Computed values

crystal, case, theory, remark, result
a-MoO3 with 4.1 OH/nm² (Mo native oxide model), "reaction Ru(chd)(CO)3 → Ru(chd)(CO)2* + CO (Ru(chd)(CO)3 = tricarbonyl(1,3-cyclohexadiene)ruthenium), A = 1.46 nm², P = 10 Pa", transition-state theory on r2SCAN+rVV10, "this method missed its lab check on sticking probabilities; from a constrained structure, not a true saddle; one patch of a glass that a learned potential made; with estimated vibrations", log10 γ (γ = reaction probability per collision) at 250 °C -6.8
amorphous Al2O3 film surface with an areal OH density of 7.2/nm², "tricarbonyl(2,3-dimethylbutadiene)ruthenium adsorbed, A = 1.11 nm², P = 10 Pa", transition-state theory on ωB97M-V//r2SCAN+rVV10, not checked against measurements; one patch of a glass that a learned potential made; the slab has a lower form, "common logarithm of the fraction of sites occupied by the intact molecule at equilibrium at 250 °C, disregarding reactions -5.4"
elementary step CH2CHCH2* + O* → CH2CHCH* + OH* on Ni(111), -, RPBE//rev-vdW-DF2, -, activation barrier from reactants adsorbed at infinite separation 1.26 eV
O-site N complexed with added H near the boundary between amorphous Al2O3 and the (001) face of bixbyite In2O3, "in bixbyite In2O3, 7.2 Å from interface 1", r2SCAN, one site in one model; includes a wider rearrangement of the stack; the passivant doesn't stay bonded at the defect; not checked against measurements, binding energy (positive if bound) relative to interstitial H 7.3 Å into the bixbyite In2O3 (Fermi level at the VBM of bixbyite In2O3) -0.60 eV
an intermediate of the gas-phase ligand exchange IrCp(CO)2 + AlCl3 → IrCl(CO)2 + AlCpCl2, "singlet, with both the old and the new bonds", r2SCAN-D4//ωB97X-D3(BJ), not checked against measurements, ΔH(298 K) relative to separated reactants -26.4 kJ mol⁻¹
hydrogen-passivated Ge(100)-2×1 surface with one hydrogen atom on each dimer atom, "etch step (*Ge)2(*GeH)GeH + HBr(g) → (*Ge)2(*GeH)GeBr + H2(g) (HBr replacing H), 1.28 nm² slab model", r2SCAN+rVV10, "its k-points omit Γ, so the gap may be too wide", "E_LUMO − E_vac of the slab (after the step, any gaseous product desorbed) -3.82 eV"
gas-phase reaction GeMe3(OtBu) → GeMe3(OH) + Me2C=CH2, -, transition-state theory on ωB97M(2)//PBE0-D3(BJ), not checked against measurements, log10 of the high-pressure-limit rate constant in s⁻¹ at 200 °C -13.4; log10 of the high-pressure-limit rate constant in s⁻¹ at 300 °C -8.6; log10 of the high-pressure-limit rate constant in s⁻¹ at 400 °C -5.3
amorphous HfO2 film surface with an areal OH density of 6.7/nm², "reaction C4H9S* → C4H8 + S* + H* at a full inhibitor layer of butanethiol (bound by BuSH + OH* → C4H9S* + H2O; 3.3 per nm²), slab cell with a surface area of 1.19 nm²", r2SCAN+rVV10, one patch of a glass that a learned potential made, H–O separation at the saddle point for the bond that forms 1.22 Å; S–C separation at the saddle point for the bond that breaks 2.45 Å; C–H separation at the saddle point for the bond that breaks 1.40 Å; lower bound on the imaginary frequency of the transition state 1181 cm-1
reaction Ru(dmbd)* → Ru* + dmbd* on Ru(0001), "dmbd: 2,3-dimethylbutadiene", RPBE//rev-vdW-DF2, this method puts whole depositions too far uphill, reaction energy for separately adsorbed reactants and products 0.63 eV
amorphous Si3N4 with 4.3 NH2 and 4.3 NH per 100 Å² of surface, "reaction N-H* + Mo(MeCp)(CO)2(NO) → N-Mo(CO)2(NO)* + MeCpH (Mo(MeCp)(CO)2(NO) = dicarbonyl(methylcyclopentadienyl)(nitrosyl)molybdenum) at a full inhibitor layer of acetic acid (bound by AcOH + NH2* → C2H3O2* + NH3; 4.3 per nm²), less one molecule per cell,, slab cell with a surface area of 1.16 nm²", r2SCAN+rVV10, one patch of a glass that a learned potential made; the slab has a lower form, "d(H–C) of the reacting pair at the TS 1.33 Å; d(Mo–N) of the reacting pair at the TS 2.34 Å; d(N–H) of the reacting pair at the TS 1.52 Å; smallest of 5 reacting Mo–C interatomic distances at the saddle point 2.46 Å; d(Mo–C)_TS, longest of 5 reacting pairs 4.21 Å"
gas-phase abstraction Ir(acac)(CO)2 + OH → Ir(CH3C(O)CHC(CH2)O)(CO)2 + H2O, acac: acetylacetonate, transition-state theory with Eckart tunneling on PW6B95-D3(BJ)//ωB97X-D3(BJ), not checked against measurements, log10 of the high-pressure-limit rate constant (cm³ molecule⁻¹ s⁻¹) at 100 °C -11.9; log10 of the high-pressure-limit rate constant (cm³ molecule⁻¹ s⁻¹) at 200 °C -12.0; log10 of the high-pressure-limit rate constant (cm³ molecule⁻¹ s⁻¹) at 300 °C -12.1; log10 of the high-pressure-limit rate constant (cm³ molecule⁻¹ s⁻¹) at 400 °C -12.1
SiO2/4H-SiC(11-20) system with nitrogen incorporation, "Si atom (bonded to 1 O at 1.63 Å, 1 N at 1.76 Å and 2 C at 1.86 to 1.89 Å; 1.9 Å from the defect's centre; 0.7 Å into the 4H-SiC from the interface) at a C dangling bond (backed by three Si) (charge 0; spin moment 1 μB; 0.8 Å into the 4H-SiC from the interface) in a stack", HSE06 ΔSCF, atoms' shifts narrowly missed their lab check; one small model of the interface; the mean of any spin-split line; the frozen core made Si's shifts 12% too large in test molecules, Si 2p core-level shift (CLS) referenced to the same atom in the defect-free cell -0.01 eV